First-principles data

Mg/Mo co-doped tetragonal ZrO2 (P42/nmc) with 6.25% Mg and 6.25% Mo on the cation sites, stress-free, one quasi-random Zr28Mg2Mo2O64 cell
functional: LDA
remark: the same calculation in r2SCAN+rVV10 missed its lab check
energy relative to the polar Pca21 phase: -1.2 meV per formula unit

fcc Ir Σ3(112)[1-10] symmetrical tilt grain boundary with Nb solute, one solute atom per 0.72 nm²
functional: RPBE
remark: only its sign in r2SCAN was checked against measurements
Rice-Wang change in the work of separation per solute atom (negative if embrittling) (solute at its most stable site on either fracture surface): -0.35 eV

diffusion of the interstitial C along the coincidence interface of C54 TiSi2(001) with two sheets of graphene, matched at 1:4 surface cells, rotated by 0.1°, graphene strained by -2.8% and -3.4%, with a the shortest axis and c the longest
functional: rev-vdW-DF2
remark: the same calculation in r2SCAN missed its lab check; an idealized interface; some host atoms leave their sites in the lowest form
segregation energy from the same defect in bulk TiSi2 (negative if bound): -1.42 eV

In-Zn-O in the amorphous phase (In:Zn at. ratio 2:1), In atom (bonded to 5 O; to 6 O without the defect; 3.64 Å from the defect) at an O vacancy (charge 0; the missing O was bonded to 1 In and 2 Zn; nearest metals Zn at 1.7 Å, In at 1.8 Å, Zn at 2.4 Å, In at 3.5 Å and In at 3.5 Å)
functional: LAK on r2SCAN geometries
remark: such values missed their lab check, which had only other elements; a learned potential made the glass; includes a lasting rearrangement of the glass
quadrupole coupling C_Q of ¹¹⁵In: -143 MHz

an O vacancy holding two H in amorphous InGaZnO4 of low density (4.75 g/cm³), mean over sites
functional: DD-PBE0
remark: a learned potential made the glass; not checked against measurements
reaction energy per H of filling the vacancy from H2 gas (negative if favourable) (charge 0 when empty and 0 when filled, Fermi level at the conduction band minimum): 0.05 eV

As on Ga's site near the interface of Al2O3 on cation-terminated In0.5Ga0.5As(001), 0.6 Å into the In0.5Ga0.5As from interface 1, the upper cation-terminated (001) face of In0.5Ga0.5As against Al2O3, at a site bonded to 2 As + 2 O
functional: HISS
remark: one site in one model; a metastable level in HSE06; not converged with the cell's size; the same calculation in HSE06 missed its lab check
transition level above valence band of In0.5Ga0.5As (+2/+1): 0.72 eV
transition level above valence band of In0.5Ga0.5As (+1/0): 0.45 eV

C dangling bond with three Si neighbors and an added O atom near the polar 4H-SiC/SiO2 interface, 0.9 Å into the 4H-SiC from interface 2, the C face, (000-1), of 4H-SiC against SiO2
functional: HISS
remark: one site in one model; shallow levels aren't counted; a lower structure may be missing; the passivant also bonds to other atoms
stable charge with the Fermi level at the VBM of 4H-SiC: 1 e
stable charge with the Fermi level at the CBM of 4H-SiC: -1 e

(111)-oriented polar orthorhombic ZrO2 (space group Pca2_1) between short-circuited (0001)-oriented ruthenium electrodes, 6 cation planes thick, hcp Ru strained to fit the film, abrupt single-domain model, polarization counted from cubic fluorite, with 1/2 O removed and 1/2 F added for each outermost cation at its top interface
functional: LDA on r2SCAN+rVV10 geometries
remark: not checked against measurements
difference between the polarities in the two interfaces' mean electron barrier (polarized up minus down): 0.02 eV
energy difference between the polarities (polarized up minus down): -0.16 J/m²

Zr/Cu(110) (single adatom)
functional: transition-state theory on r2SCAN+rVV10
remark: this method missed its lab check on barriers; the adatom is metastable, as it's lower once it enters or rearranges the surface; the prefactor is assumed, and may be tenfold off; only a scale, as the barrier is under 3 kT
rate per path of exchange with a surface atom (25 °C): 1.1e+11 s⁻¹
rate per path of exchange with a surface atom (100 °C): 1.9e+11 s⁻¹
rate per path of exchange with a surface atom (250 °C): 3.6e+11 s⁻¹
rate per path of exchange with a surface atom (400 °C): 5.1e+11 s⁻¹

reaction Ru(cod)(CO)3* → Ru(cod)(CO)2* + CO* on Ru(0001) precovered with 7.5 CO per nm², 1.59 nm² cell, cod: 1,5-cyclooctadiene
functional: optB88-vdW//rev-vdW-DF2
remark: the same calculation in rev-vdW-DF2 missed its lab check on clean surfaces' barriers; the clean surface's value is doubtful; the top lies below the separated reactants or products
energy of the transition state less that on the clean surface, both relative to the gas: 0.67 eV

Al3Sc (Pm-3m), randomly placed interstitial B atoms, 12.0 per 100 lattice sites, atoms at rest, averaged over directions
functional: LDA + Kubo-Greenwood on PBEsol geometries
remark: not checked against measurements
residual resistivity: 81.8 μΩ cm
residual resistivity per defect concentration: 6.8 μΩ cm per % of sites

IrSi (Pnma), Ru in solid solution, rich limits set by the pure elements or spontaneous vacancies, ignoring other compounds
functional: RPBE on r2SCAN geometries
remark: the same calculation in r2SCAN missed its lab check; this route is in doubt
equilibrium activation energy of diffusion by Ir vacancies, from its most stable site (Ir-rich): 4.21 eV
equilibrium activation energy of diffusion by Ir vacancies, from its most stable site (Si-rich): 2.88 eV

monoclinic HfO2(001) hydroxylated to 7.6 bridged OH groups/nm², surface Hf atom (bonded to 6 O, and to O of the adsorbate; 1.0 Å below the adsorbate-free surface's top heavy atom) beside the adsorbed product of the step O-Hf(C5H5)(NMe2)2* + H2O → O-Hf(C5H5)(NMe2)(OH)* + HNMe2 (earlier: HfCp(NMe2)3 binds at O-H and loses NMe2 as HNMe2), coverage 0.95 per nm²
functional: r2SCAN ΔSCF on r2SCAN+rVV10 geometries
remark: its lab check passed, but had no case like this; the product may have lower forms; less sure for a transition metal in a compound
core-level Hf 4f7/2 binding-energy shift (relative to the substrate's own line): 0.04 eV
initial-state part of the Hf 4f7/2 shift (relative to the substrate's own line): -0.10 eV
final-state (screening) part of the Hf 4f7/2 shift (relative to the substrate's own line): 0.14 eV

t-KNbO3(001) (space group P4mm) between Ni-terminated NiAl(001) electrodes in short circuit, 16 cation planes thick, ending in NbO2 below and KO above, CsCl-type NiAl strained to fit the film, abrupt single-domain model, polarized toward the top interface, at the interface that the polarization points away from
functional: r2SCAN+rVV10
remark: not checked against measurements
areal density of contacts from the film's Nb to the electrode's Al: 6.3 per nm²
shortest length of contacts from the film's Nb to the electrode's Al: 3.37 Å
mean length of contacts from the film's Nb to the electrode's Al: 3.37 Å

zinc-blende ZnS (F-43m), Cl on S's site next to interstitial H, charge 0, C2v symmetry, local vibrational mode: the 3rd highest of 4, a bend or wag of H across its bonds to Zn and Zn
functional: HSE06 at r2SCAN's lattice
harmonic wavenumber (64-site cell, one k-point): 679 cm-1

single oxygen vacancy flanked by 2 N that substitute for 2 O, near the interface of amorphous Al2O3 on amorphous InGa3Zn2O8, 0.3 Å into the amorphous InGa3Zn2O8 from interface 1
functional: r2SCAN
remark: one site in one model; a metastable level in HSE06; involves a charge at which two N have bonded as N2 or its anion; includes a wider rearrangement of the stack; the same calculation in HSE06 missed its lab check
transition level above valence band of amorphous InGa3Zn2O8 (+5/+4): 1.36 eV